Computed values

## L12 TaRh3 (space group Pm-3m, No. 221), Cr_Ta, 1/8 substitution
PBEsol results
lattice constant a: 3.833 Å
mean distance from the doped site to its 12 nearest neighbours: 2.667 Å
change in volume per atom: -0.992 %

## Ga2Al4N3P3 (space group P3m1)
r2SCAN results
lattice constant a: 3.500 Å
lattice constant c: 17.12 Å

## MgAu5Ag2 (space group C2/m), Cd substituting for Mg, 1 in 4
r2SCAN results
lattice constant a: 5.772 Å
lattice constant b: 5.778 Å
lattice constant c: 8.829 Å
mean distance from the doped site to its 12 nearest neighbours: 2.926 Å
change in volume per atom: 0.607 %

## SrHg3 (space group P63/mmc, No. 194), Ba_Sr, 25% Ba doping
r2SCAN results
lattice constant a: 7.039 Å
lattice constant c: 5.240 Å
mean distance from the doped site to its 12 nearest neighbours: 3.493 Å
change in volume per atom: 2.558 %

## ordered In0.25Ga0.25Al0.5P (space group P2221, No. 17)
r2SCAN results
lattice constant a: 5.592 Å
lattice constant b: 11.12 Å
lattice constant c: 5.576 Å

## CdZn2O3 (space group Cc, No. 9), N_O (site 1 of 3), 1/18 substitution
r2SCAN results
lattice constant a: 5.756 Å
lattice constant b: 10.11 Å
lattice constant c: 5.734 Å
mean distance from the doped site to its 4 nearest neighbours: 2.023 Å
change in volume per atom: 0.076 %

## UCuGe (space group P-6m2, No. 187)
PBEsol results
lattice constant a: 4.086 Å
lattice constant c: 3.804 Å
density: 11.30 g/cm³
mean distance to the nearest neighbour: 2.583 Å
shortest distance between two atoms: 2.359 Å

## HfRh2Ga (space group I4/mmm, No. 139), Ni_Rh, 1/16 substitution
r2SCAN results
lattice constant a: 4.185 Å
lattice constant c: 6.945 Å
mean distance from the doped site to its 12 nearest neighbours: 2.779 Å
change in volume per atom: -0.516 %

## LaAuZn2In (space group I-4m2, No. 119), Pb_In, 1/5 substitution
r2SCAN results
lattice constant a: 4.428 Å
lattice constant c: 11.01 Å
mean distance from the doped site to its 4 nearest neighbours: 2.740 Å
change in volume per atom: 0.708 %

## Ti6Sn2O (space group Fm-3m, No. 225)
r2SCAN results
lattice constant a: 8.324 Å
density: 6.226 g/cm³
mean distance to the nearest neighbour: 2.317 Å
shortest distance between two atoms: 2.138 Å

## NiPt (space group C2/m, No. 12), Ag_Ni (next to 4 Ni and 8 Pt), 1/16 substitution
r2SCAN results
lattice constant a: 5.363 Å
lattice constant b: 5.348 Å
lattice constant c: 7.917 Å
mean distance from the doped site to its 12 nearest neighbours: 2.725 Å
change in volume per atom: 1.659 %

## Cd7Se3Te4 (space group P1, No. 1), Sb_Se (site 2 of 3), 1/6 substitution
r2SCAN results
lattice constant a: 4.521 Å
lattice constant b: 7.821 Å
lattice constant c: 13.65 Å
mean distance from the doped site to its 4 nearest neighbours: 2.769 Å
change in volume per atom: 1.284 %

## Ba3NiO4 (space group R-3c, No. 167), Na_Ba, 1/12 substitution
r2SCAN results
lattice constant a: 7.815 Å
lattice constant c: 16.57 Å
mean distance from the doped site to its 7 nearest neighbours: 2.850 Å
change in volume per atom: -0.979 %

## CaPd4In2 (space group P42/mnm, No. 136)
r2SCAN results
lattice constant a: 7.925 Å
lattice constant c: 4.312 Å
density: 8.527 g/cm³
mean distance to the nearest neighbour: 2.747 Å
shortest distance between two atoms: 2.679 Å

## ordered ZrSe1.5Te0.5 (space group C2/m, No. 12)
HSE06+D3 results
lattice constant a: 14.60 Å
lattice constant b: 3.834 Å
lattice constant c: 13.22 Å
density: 5.508 g/cm³
mean distance to the nearest neighbour: 2.703 Å
β of the conventional cell: 116.9 °

## TaNb2WS8 (space group R3m, No. 160), Se_S (site 5 of 8), 1/24 substitution
r2SCAN+D3(BJ) results
lattice constant a: 3.293 Å
lattice constant c: 73.06 Å
mean distance from the doped site to its 3 nearest neighbours: 2.583 Å
change in volume per atom: 0.587 %